DFT results

* Te diffusion along the Σ11 [1$\bar{1}$0] symmetric tilt boundary with a (113) boundary plane in fcc Rh: RPBE (remark: the same calculation in r2SCAN missed its lab check) E$_m$(Te_Rh–V_Rh) along [1$\bar{1}$0] 1.16 eV, E$_m$(Te_Rh–V_Rh) along [33$\bar{2}$] 1.95 eV